| compound | system | theory | remark | log10 r (r in s⁻¹ per free site), from the gas phase at 1 Torr and 1100 °C | log10 r (r in s⁻¹ per free site), from the gas phase at 1 Torr and 1350 °C | log10 r (r in s⁻¹ per free site), from the gas phase at 1 Torr and 1600 °C | log k (base 10, s⁻¹) referenced to the adsorbed state, T = 1100 °C | log k (base 10, s⁻¹) referenced to the adsorbed state, T = 1350 °C | log k (base 10, s⁻¹) referenced to the adsorbed state, T = 1600 °C |
|---|---|---|---|---|---|---|---|---|---|
| AlN(0001) with co-adsorbed H on surrounding sites | reaction GaCl(g) + NH2* → NH(GaHCl)* (insertion in a surface bond) at a surface Al atom, fractional H surface coverage 0.75, Al-H at a neighbouring site, slab supercell with 1.00 nm² surface area per side | transition-state theory on ωB97M-V//r²SCAN+rVV10 | not checked against measurements; a lower path may exist; the surface rearranged as it relaxed | -0.3 | 0.1 | 0.5 | 3.0 | 4.6 | 5.7 |